Calculated properties

Mg at the Ru(0001)/O-terminated α-quartz SiO₂(0001) coincidence interface, one solute atom per 0.82 nm², matched at 13:4 surface cells, rotated by 13.9°, SiO2 strained by -0.9% and -0.9% by r²SCAN (remark: not checked against measurements; an idealized interface, with no sites tried inside the SiO2; a lower, rearranged form isn't counted) → segregation energy from a substitutional site in bulk Ru (negative if bound) (most stable site) -3.69 eV
Ag at the coincidence interface of Ru(0001) with Ti-terminated TiN(111), one solute atom per 1.01 nm², matched at 16:13 surface cells, rotated by 13.9°, TiN strained by 0.3% and 0.3% by RPBE (remark: not checked against measurements; an idealized interface, with no sites tried inside the TiN) → segregation energy from a substitutional site in bulk Ru (negative if bound) (most stable site) -0.72 eV
Ge at the coincidence interface of Ru(0001) with β-Si₃N₄(0001), one solute atom per 1.58 nm², matched at 25:3 surface cells, rotated by 30°, Si3N4 strained by 2.6% and 2.6% by RPBE (remark: not checked against measurements; an idealized interface, with no sites tried inside the Si3N4) → segregation energy from a substitutional site in bulk Ru (negative if bound) (most stable site) -1.24 eV
Pd at the (21-31) twin boundary in hcp Ru, one solute atom per 0.93 nm² by RPBE (remark: the same calculation in r2SCAN missed its lab check) → segregation energy from a substitutional site in bulk Ru (negative if bound) (most stable site) -0.52 eV